Computed values

| formula | space group | theory | net moment [μB/atom] |
|---|---|---|---|
| Cu16SbP15N32 | I-4 | r²SCANh | 0.0 |
| ThAsTe | P4/nmm, #129 | r²SCAN+rVV10 | 0.0 |
| Y$_3$MgO | Pm$\bar{3}$m, #221 | r²SCAN+rVV10 | 0.0 |
| Ag$_{16}$PdSn$_7$Te$_{16}$Se$_8$ | Pm, #6 | r²SCAN+rVV10 | 0.0 |